[a mean-field microkinetic model on r2SCAN+rVV10//rev-vdW-DF2 (worse than guessing on published processes)] thermal ALD of W on W(110) from W(CO)6, then H2, doses: 10 Pa for 2 s then 100 Pa for 10 s, with 5 s purges (remark: this model missed its lab check; the model has no sink for the precursor's carbon, so any that stays limits growth; no growth of W, with solid WC favoured; that may be false, as this functional puts deposition too far uphill): net W gain per ALD cycle at a substrate temperature of 100 °C = 0.00 atoms/nm², net W gain per ALD cycle at a substrate temperature of 200 °C = 0.00 atoms/nm², net W gain per ALD cycle at a substrate temperature of 300 °C = 0.00 atoms/nm², net W gain per ALD cycle at a substrate temperature of 400 °C = 0.00 atoms/nm²